Computed values

| compound | space group | theory | energy of formation [eV/atom] |
|---|---|---|---|
| cubic Mg1 Th1 | Pm-3m | r²SCAN | 0.1 |
| rhombohedral Al2 O15 Re2 V2 | R-3m | r²SCAN | -2.4 |